DFT results

With ωB97M-V//ωB97X-D3(BJ), we obtain for the CClI<sub>2</sub> + H⁺ + 2e⁻ channel in the electron ionization of gas-phase CHClI<sub>2</sub> a thermodynamic threshold energy at 0 K of 17.35 eV.

Calculations on the gas-phase dissociative electron attachment e⁻ + Sb(SiMe3)3 → Sb(SiMe3)2⁻ + SiMe3 with ωB97M-V//ωB97X-D3(BJ) (remark: not checked against measurements) yield a thermodynamic threshold energy at 0 K of 1.07 eV.

Calculations on the gas-phase dissociative electron attachment e⁻ + GeMe3Br → GeMe2Br⁻ + CH3 with CCSD(T)//ωB97X-D3(BJ) (remark: not checked against measurements) yield a thermodynamic threshold energy at 0 K of 1.27 eV.

Calculations on the gas-phase dissociative ionization e⁻ + AlEtCl2 → AlEtCl⁺ + Cl + 2 e⁻ with CCSD(T)//ωB97X-D3(BJ) (remark: not checked against measurements) yield a thermodynamic threshold energy at 0 K of 11.96 eV.